Computed values

DFT-LDA gives Hf2FeAl [P4/mmm] (remark: doubtful) a mean Fermi velocity of 2.841 10⁵ m/s.
SCAN gives α-Ta2C [P-3m1] (remark: doubtful) a mean Fermi velocity of 4.441 10⁵ m/s.